First-principles data

Crystal & Symmetry & System & Functional & Remark & Result & lab value \\
\hline
RuNbO$_4$ & Cmmm, #65 & N$_\text{O}$ (next to 2 Nb and 1 Ru), 1 of 16 replaced & PBEsol & - & density of states within about 0.4 eV of the Fermi level 0.629 states/eV per atom & - \\
HgMgSeTe & R3m & - & PBE & - & formation energy -0.63 eV/atom & - \\
HfPtS$_4$ & P2/m, #10 & 2D sheet, 1 layer thick & PET-OMat-S (machine-learned potential) & doubtful: it includes the strain energy of another functional's geometry & formation energy -0.90 eV/atom & - \\
VSe$_2$ (vanadium diselenide) & P-3m1, #164 & 2D sheet, layer count 2 & r2SCAN+D3(BJ) & - & theoretical band gap 0.00 eV & - \\
TiSiO$_4$ (titanium orthosilicate) & Cmmm, #65 & V$_\text{Si}^{0}$, -2% biaxial strain in the (001) plane of the ordered structure, 24-atom supercell & PBE & - & mean outward shift of the defect site's first shell of neighbours 0.234 Å; largest shift of a host atom 0.477 Å & - \\
V$_6$Bi$_3$Sb & R3m, #160 & - & r²SCAN & - & density of states within about 0.4 eV of the Fermi level 0.827 states/eV per atom; energy of mixing from V3Sb2 and V3Bi2 in the R-3m structure 16.59 meV/atom & - \\
rutile titania & P4$_2$/mnm, #136 & (100) slab, 13.9 Å thick layer & WC & - & surface energy 0.89 J/m2 & TiO2 (rutile, P42/mnm): mean surface energy 2.2 J/m² (calorimetry) \\
MnPdGe & - & (10-10) film, about 10 Å thick, with Ni for the outermost Pd & PBEsol & - & work function 4.55 eV & - \\